Ag8BiMg16Ga7Te32 in I-42m by PBE0 => Eg (PBE0) 2.28 eV
Co2VAl in Fm-3m by DFT-r2SCAN => crystallographic density Dx 6.95 g/cm3, energy relative to competing phases -81 meV/atom, cohesive energy 4.87 eV per atom, density of states at the Fermi level 0.28 per eV per atom